{"formula": "TaFe6P4", "sg": "P-6m2, no. 187", "xc": "r²SCAN", "magnetic moment per atom [μB per atom]": 0.00}
{"formula": "Bi2MnCl8", "sg": "C2/m, no. 12", "xc": "r²SCAN+U+rVV10", "magnetic moment per atom [μB per atom]": 0.45}
{"formula": "RbRa4O5", "sg": "C2/m, no. 12", "xc": "r²SCAN", "magnetic moment per atom [μB per atom]": 0.10}
{"formula": "Ag2PbRuBr8", "sg": "P2/m, no. 10", "xc": "r²SCAN+rVV10", "magnetic moment per atom [μB per atom]": 0.00}
{"formula": "CeAgH2Br8", "sg": "P-1, no. 2", "xc": "r²SCAN+rVV10", "magnetic moment per atom [μB per atom]": 0.00}
{"formula": "RbAgFe2Br8", "sg": "P-3", "xc": "r²SCAN+U+rVV10", "magnetic moment per atom [μB per atom]": 0.00}
{"formula": "VCo4Zn3", "sg": "I4/mmm, no. 139", "xc": "r²SCAN", "magnetic moment per atom [μB per atom]": 0.00}
{"formula": "Ta2Co2Pd", "sg": "P4/mbm", "xc": "r²SCAN", "magnetic moment per atom [μB per atom]": 0.00}
{"formula": "Hf2FeIn", "sg": "P4/mmm, no. 123", "xc": "r²SCAN", "magnetic moment per atom [μB per atom]": 0.24}
{"formula": "HfTa5Mn6", "sg": "Cmmm, no. 65", "xc": "r²SCAN", "magnetic moment per atom [μB per atom]": 0.00}
{"formula": "Ca3Mn2SbO9", "sg": "P-1", "xc": "r²SCAN+U", "magnetic moment per atom [μB per atom]": 0.47}
{"formula": "Sc2Zr3Co2", "sg": "C2/m, no. 12", "xc": "r²SCAN", "magnetic moment per atom [μB per atom]": 0.00}